compound; case; theory; remark; intrinsic coercive field from the path's steepest slope (forward) [MV/cm]; intrinsic coercive field from the path's steepest slope (backward) [MV/cm]
polar Pca2₁ ZrO2 containing Mg on 3.12% of cation sites together with compensating O-site vacancies on 1.56% of O sites; (111) film at +2% biaxial strain, one quasi-random Zr31MgO63 cell, uniform polarization reversal through the tetragonal structure; DFT-LDA; "the same calculation in r2SCAN+rVV10 missed its lab check; real films switch at far lower fields"; 6.3; 5.3
Pca2₁ HfO2; (011) film at -3% biaxial strain, uniform polarization reversal through the tetragonal structure; GGA-PBEsol; "the same calculation in r2SCAN+rVV10 missed its lab check; real films switch at far lower fields"; 17.3; 17.0
wurtzite GaN with Mg on 12.5% of the cation sites and compensating vacancies on 4.17% of the N sites; stress-free, one quasi-random Ga42Mg6N46 cell, uniform polarization reversal through the layered hexagonal structure; r2SCAN+rVV10; "this method missed its lab check; real films switch at far lower fields"; 35.5; 36.2
polar o-ZrO2 with 6.25% of the cations replaced by Sr, placed by filling adjacent cation planes normal to its b axis in turn, and 3.12% of the O sites vacant for compensation; stress-free, Zr30Sr2O62 cell, uniform polarization reversal with oxygen crossing the cation planes, through Pbcm; GGA-PBEsol; "the same calculation in r2SCAN+rVV10 missed its lab check; real films switch at far lower fields"; 18.0; 18.1
polar Pca2₁ HfO2 containing Ba on 3.12% of cation sites together with compensating O-site vacancies on 1.56% of O sites; (111) film at 0% biaxial strain, one quasi-random Hf31BaO63 cell, uniform polarization reversal with oxygen crossing the cation planes, through Pbcm; GGA-PBEsol; "the same calculation in r2SCAN+rVV10 missed its lab check; real films switch at far lower fields"; 20.5; 18.8
polar orthorhombic ZrO2 containing Ge on 6.25% of cation sites and uncompensated V_O on 3.12% of O sites; stress-free, one quasi-random Zr30Ge2O62 cell, uniform polarization reversal with the polar and spacer layers swapping roles; GGA-PBEsol; "the same calculation in r2SCAN+rVV10 missed its lab check; real films switch at far lower fields"; 7.7; 3.1
polar orthorhombic (Pca21) Hf0.5Zr0.5O2 with Gd on 6.25% of the cation sites and compensating vacancies on 1.56% of the O sites; stress-free, one quasi-random Hf15Zr15Gd2O63 cell, uniform polarization reversal with oxygen crossing the cation planes, through Pbcm; GGA-PBEsol; "the same calculation in r2SCAN+rVV10 missed its lab check; real films switch at far lower fields"; 17.4; 16.5
Be/O co-substituted wurtzite GaN (8.33% of cation sites Be, 8.33% of anion sites O); stress-free, one quasi-random Ga44Be4N44O4 cell, uniform polarization reversal through the layered hexagonal structure; GGA-PBEsol; "the same calculation in r2SCAN+rVV10 missed its lab check; real films switch at far lower fields"; 34.3; 34.6
wurtzite Al0.67Sc0.33N alloyed with B at 2.08% of the cation sites; stress-free, one quasi-random Al31Sc16BN48 cell, uniform polarization reversal through the layered hexagonal structure; r²SCAN; "the same calculation in r2SCAN+rVV10 missed its lab check; real films switch at far lower fields"; 16.4; 14.9
polar Pca2₁ Hf0.5Zr0.5O2 containing Er on 6.25% of cation sites together with compensating O-site vacancies on 1.56% of O sites; stress-free, one quasi-random Hf15Zr15Er2O63 cell, uniform polarization reversal with the polar and spacer layers swapping roles; r2SCAN+rVV10; "this method missed its lab check; real films switch at far lower fields"; 10.5; 9.3
Te-doped polar orthorhombic Hf0.5Zr0.5O2 (Pca2₁) with Te on 12.5% of cation sites; stress-free, one quasi-random Hf14Zr14Te4O64 cell, uniform polarization reversal with oxygen crossing the cation planes, through Pbcm; r²SCAN; "the same calculation in r2SCAN+rVV10 missed its lab check; real films switch at far lower fields"; 17.7; 19.0
wurtzite Al0.75Sc0.25N with Y on 16.7% of the cation sites; stress-free, one quasi-random Al28Sc12Y8N48 cell, uniform polarization reversal through the layered hexagonal structure; GGA-PBEsol; "the same calculation in r2SCAN+rVV10 missed its lab check; real films switch at far lower fields"; 10.5; 11.7
Pca2₁ ZrO2; (111) film at -3% biaxial strain, uniform polarization reversal with the polar and spacer layers swapping roles; DFT-LDA; "the same calculation in r2SCAN+rVV10 missed its lab check; real films switch at far lower fields"; 11.2; 11.1
wurtzite GaN alloyed with Lu at 8.33% of the cation sites; (0001) film at +1% biaxial strain, one quasi-random Ga44Lu4N48 cell, uniform polarization reversal through the layered hexagonal structure; GGA-PBEsol; "the same calculation in r2SCAN+rVV10 missed its lab check; real films switch at far lower fields"; 35.8; 35.8
polar Pca2₁ ZrO2 containing Y on 6.25% of cation sites together with compensating O-site vacancies on 1.56% of O sites; (001) film at -1% biaxial strain, one quasi-random Zr30Y2O63 cell, uniform polarization reversal through the tetragonal structure; GGA-PBEsol; "the same calculation in r2SCAN+rVV10 missed its lab check; real films switch at far lower fields"; 7.3; 5.2
polar Pca2₁ Hf0.5Zr0.5O2 containing Pb on 9.38% of cation sites together with compensating O-site vacancies on 4.69% of O sites; stress-free, one quasi-random Zr15Hf14Pb3O61 cell, uniform polarization reversal with the polar and spacer layers swapping roles; GGA-PBEsol; "the same calculation in r2SCAN+rVV10 missed its lab check; real films switch at far lower fields"; 6.5; 2.1
wurtzite AlN alloyed with Sc at 33.3% of the cation sites; (0001) film at +3% biaxial strain, one quasi-random Al32Sc16N48 cell, uniform polarization reversal through the layered hexagonal structure; r2SCAN+rVV10; "this method missed its lab check; real films switch at far lower fields"; 9.2; 9.1
polar orthorhombic (Pca21) HfO2 with Mn on 3.12% of the cation sites and compensating vacancies on 1.56% of the O sites; stress-free, one quasi-random Hf31MnO63 cell, uniform polarization reversal with the polar and spacer layers swapping roles; GGA-PBEsol; "the same calculation in r2SCAN+rVV10 missed its lab check; another path to the same state is lower; real films switch at far lower fields"; 17.3; 15.4
polar orthorhombic (Pca21) ZrO2 with In on 12.5% of the cation sites and Nb on 12.5% of the cation sites; stress-free, one quasi-random Zr24In4Nb4O64 cell, uniform polarization reversal with oxygen crossing the cation planes, through Pbcm; DFT-LDA; "the same calculation in r2SCAN+rVV10 missed its lab check; real films switch at far lower fields"; 15.1; 13.5
wurtzite AlN alloyed with In at 16.7% of the cation sites; (0001) film at 0% biaxial strain, one quasi-random Al40In8N48 cell, uniform polarization reversal through the layered hexagonal structure; DFT-LDA; "the same calculation in r2SCAN+rVV10 missed its lab check; real films switch at far lower fields"; 39.1; 39.0
Ti-doped polar orthorhombic Hf0.5Zr0.5O2 (Pca2₁) with Ti on 6.25% of cation sites; (001) film at +1% biaxial strain, one quasi-random Hf15Zr15Ti2O64 cell, uniform polarization reversal with the polar and spacer layers swapping roles; r2SCAN+rVV10; "this method missed its lab check; real films switch at far lower fields"; 22.9; 22.5
polar Pca2₁ Hf0.5Zr0.5O2 containing Gd on 6.25% of cation sites together with compensating O-site vacancies on 1.56% of O sites; (001) film at -3% biaxial strain, one quasi-random Hf15Zr15Gd2O63 cell, uniform polarization reversal through the tetragonal structure; r2SCAN+rVV10; "this method missed its lab check; real films switch at far lower fields"; 11.3; 7.4
wurtzite AlN alloyed with La at 8.33% of the cation sites; (0001) film at +1% biaxial strain, one quasi-random Al44La4N48 cell, uniform polarization reversal through the layered hexagonal structure; DFT-LDA; "the same calculation in r2SCAN+rVV10 missed its lab check; real films switch at far lower fields"; 30.3; 29.9
polar orthorhombic (Pca21) ZrO2 with In on 6.25% of the cation sites and Nb on 6.25% of the cation sites; stress-free, one quasi-random Zr28In2Nb2O64 cell, uniform polarization reversal with the polar and spacer layers swapping roles; r2SCAN+rVV10; "this method missed its lab check; another path to the same state is lower; real films switch at far lower fields"; 13.6; 13.1